First-principles data

Sr2Ir2O7 (space group Fd-3m) | Meep, on r2SCAN | wire grid polarizer contrast ratio at 248 nm: 12.2 dB | WGP transmission T (λ = 248 nm): 48 %
In5Nb11O30 (space group R3m) | Meep, on r2SCAN with the gap of HSE06 | wire grid polarizer contrast ratio at 248 nm: 38.9 dB | WGP transmission T (λ = 248 nm): 41 %